interstitial H near the a-HfO2/a-In2O3 interface (0.6 Å into the amorphous In2O3 from interface 1, bonded to 1 O at charge +1, bonded to 2 Hf + 1 In at charge -1) was studied in HSE06 (remark: one site in one model; shallow levels aren't counted; its depth differs with its charge), where its stable charge across the gap of amorphous In2O3 equals 1 e.